Simulation summary

| Crystal | System | Theory | Remark | net growth per cycle of ruthenium at a deposition temperature of 400 °C [atoms/nm²] |
|---|---|---|---|---|
| Ru growth on Ru(0001) by thermal ALD with (trimethylenemethane)Ru(CO)3, O3 and H2 pulsed in that order | doses: 10 Pa for 2 s then 100 Pa for 10 s then 100 Pa for 10 s, with 5 s purges, tmm: trimethylenemethane | a mean-field microkinetic model on RPBE//rev-vdW-DF2 (worse than guessing on published processes) | this model missed its lab check; the model has no sink for the precursor's carbon, so any that stays limits growth; no growth of Ru; that may be false, as this functional puts deposition too far uphill | -0.068 |